Simulation summary

Hf3Zr2NbN6 (P3m1) by PET-OMAD-S (machine-learned potential) → volume 11.3 Å³/atom
SnCrSrPbO6 (F-43m, no. 216) by GAM → volume 13.1 Å³/atom
t-VLaO4, +2% uniaxial strain along [100], other dimensions held by SOGGA (remark: doubtful) → hole mass (harmonic mean over directions) 1.462 m_e
Pt6Y2B (Fm-3m, no. 225) by PET-MAD-S 1.6 (machine-learned potential) (remark: without LO-TO splitting) → top optical phonon 525 cm-1
C20H18F2N2O4 (P-1, no. 2), at 1 GPa by HSE06+D3(BJ) (remark: doubtful: the cell isn't fully relaxed; without LO-TO splitting) → top optical phonon 3292 cm-1
C9H7P3 (P-1, no. 2), +1% biaxial strain in the (001) plane by HSE06+D3 → volume 14.3 Å³/atom
PbGe4 (R-3m, no. 166) by PET-OMAD-S (machine-learned potential) → elastic constant C11 83.65 GPa, elastic constant C12 32.26 GPa, elastic constant C13 37.62 GPa, elastic constant C33 88.81 GPa, elastic constant C44 -7.15 GPa
Mg3Cd4S2Se5 (R3m, no. 160), +2.4% biaxial strain in the (11-20) plane by r²SCAN → theoretical smallest direct gap 0.662 eV
ZnHg2Mg3Te6 (Cm, no. 8) by r²SCAN → hole mass (harmonic mean over directions) 0.276 m_e
Nb4Ti (I4/m, no. 87) by PBEsol → volume 17.3 Å³/atom
C6H8N10O10 (P-1, no. 2), +1% biaxial strain in the (001) plane, other dimensions held by HSE06+D3 → theoretical band gap 3.60 eV
RuSrTeO6 (P312, no. 149), -2.25% biaxial strain in the (0001) plane, other dimensions held by SCAN → largest spin moment on one atom 1.488 μB